Simulation summary

individual Cu adatom on Cu(111) with a 25% monolayer coverage of Cl / transition-state theory on RPBE with r²SCAN+rVV10's prefactor (remark: not checked against measurements; the added element's arrangement is assumed) / per-path rate constant for hopping in the lowest-barrier direction at 25 °C: 1.7e+06 s⁻¹ / per-path rate constant for hopping in the lowest-barrier direction at 100 °C: 3.2e+07 s⁻¹ / per-path rate constant for hopping in the lowest-barrier direction at 250 °C: 9.3e+08 s⁻¹ / per-path rate constant for hopping in the lowest-barrier direction at 400 °C: 6.1e+09 s⁻¹
isolated Ru adatom on a monolayer of Pd grown pseudomorphically on Ru(0001) / transition-state theory on PBEsol with r²SCAN+rVV10's prefactor (remark: not checked against measurements; the added element's arrangement is assumed) / per-path rate constant for hopping in the lowest-barrier direction at 25 °C: 7e+09 s⁻¹ / per-path rate constant for hopping in the lowest-barrier direction at 100 °C: 2.2e+10 s⁻¹ / per-path rate constant for hopping in the lowest-barrier direction at 250 °C: 7.7e+10 s⁻¹
individual W ad-atom on W(110) whose topmost layer has one in four atoms replaced by Ge / transition-state theory on PBEsol with r²SCAN+rVV10's prefactor (remark: not checked against measurements; the added element's arrangement is assumed) / per-path rate constant for hopping in the lowest-barrier direction at 25 °C: 4.1e-06 s⁻¹ / per-path rate constant for hopping in the lowest-barrier direction at 100 °C: 0.015 s⁻¹ / per-path rate constant for hopping in the lowest-barrier direction at 250 °C: 180 s⁻¹ / per-path rate constant for hopping in the lowest-barrier direction at 400 °C: 32000 s⁻¹